Computed values

Compound, Space group, System, Functional, Remark, Result
Ge-I, -, "substitutional lithium atom (Li_Ge), 1×10²⁰ cm⁻³ defects in the -3 charge state, Li displaced on relaxation into an interstitial–vacancy-like pair, without phonon–carrier scattering", HSE06 (partly with r2SCAN force constants) + T-matrix and Boltzmann transport, "the same calculation in r2SCAN missed its lab check on dopants that give free carriers; rough, as its electronic state depends on the k-points; rough, as an atom is too loosely held to be harmonic", relative reduction in κ_ph (300 K) 63 %; increase in thermal resistivity at room temperature 26 m K/kW
free-standing (011) slab of polar orthorhombic (Pca21) HfO2 with 8 cation layers, -, "polar along c, added F⁻/H⁺ ion pairs at 1 per 37 Å² cell, anion on the positive face and cation on the negative", r2SCAN+rVV10, not checked against measurements; sensitive to the arrangement of H, vacuum level step across the film (positive-polarization side minus negative-polarization side) 2.55 eV
CF3COOH adsorbed on bare NiAl(110), -, "coverage 1.08 per nm², intact", r2SCAN+rVV10, this method missed its lab check, E_ad (negative values indicate attraction to the surface) -1.38 eV
Fe + Hf system (two neutral atoms in free space), -, "unrestricted formalism, lowest electronic state obtained", scalar-relativistic r2SCAN, -, total spin squared ⟨S²⟩ at an interatomic distance of 0.7 Å 2.00; total spin squared ⟨S²⟩ at an interatomic distance of 0.8 Å 0.32; total spin squared ⟨S²⟩ at an interatomic distance of 0.9 Å 0.13; total spin squared ⟨S²⟩ at an interatomic distance of 1 Å 0.16; total spin squared ⟨S²⟩ at an interatomic distance of 1.1 Å 0.22; total spin squared ⟨S²⟩ at an interatomic distance of 1.2 Å 0.26
orthorhombic PtSi, "Pnma, no. 62", "vacancies created by randomly removing Pt atoms, 3.0 defects per 100 lattice sites, i.e. 6% of the Pt sublattice", GGA-PBEsol, the perfect host distorts too, theoretical density 12.0 g/cm³; relative volume difference from the pristine crystal with the same number of sites (uncertain by 0.5 percentage points or more) -2.0 %
amorphous oxide with a metal composition of In:Ga:Zn = 1:1:4, -, "Zn atom (bonded to 4 O; 3.64 Å from the defect) at interstitial H (charge +1; as a hydroxyl; nearest metals Ga at 2.5 Å, Zn at 2.5 Å, Zn at 2.5 Å, Zn at 2.6 Å and Zn at 2.9 Å)", r²SCAN, "not checked against measurements; a learned potential made the glass; without the cell's charged background, about 0.2 eV higher per unit of positive charge; with the core hole its sign may differ", initial-state ΔBE(Zn 1s) vs. the Zn mean in the defect-free film -0.22 eV; initial-state Zn 1s core-level binding energy shift relative to the same atom in the defect-free structure 0.12 eV
GaAs, "F-43m, no. 216", "ordered alloy with aluminum at a site fraction x = 1/4 on the gallium sublattice, Ga3AlAs4 (P-43m), uncharged cell, stretched in the [111] direction with all other strains free to relax", r²SCAN, -, d(Ga–As) of the most stretched bond at tensile strain ε = 12.5% 2.735 Å; d(Ga–As) of the most stretched bond at tensile strain ε = 15% 2.827 Å; d(Ga–As) of the most stretched bond at tensile strain ε = 16.2% 2.888 Å; d(Ga–As) of the most stretched bond at tensile strain ε = 16.9% 2.911 Å; d(Ga–As) of the most stretched bond at tensile strain ε = 17.5% 2.956 Å
Ru(0001) (clean surface), -, "full inhibitor layer of CF3COOH (bound by CF3COOH → C2O2F3* + ½ H2), 1.57 nm² surface unit cell, packing density 6.3 molecules/nm²", r2SCAN+rVV10, -, widest opening diameter with the most weakly bound molecule removed 2.1 Å; fraction of surface area covered by the molecules' vdW spheres 0.99; diameter of the largest pinhole in the layer 0.3 Å; mean vertical distance from the surface to the molecules' topmost atoms 4.9 Å